Calculated properties

At the r2SCAN level, Al5Rh3Cu2 in P4/mmm, #123 shows an average volume per atom of 13.1 A^3/atom.
At the B1WC level, Bi2Ag3Rb2Fr in R-3m, #166 shows an average volume per atom of 35.1 A^3/atom.
At the GAM level, Ti3Pt4 in I4/mmm shows an average volume per atom of 16.1 A^3/atom.
At the vdW-DF3-opt2 level, In4Sr3 in Immm, #71 (remark: doubtful: it relaxed to a cell whose proportions differ from the given one's by over 8%) shows an average volume per atom of 32.0 A^3/atom.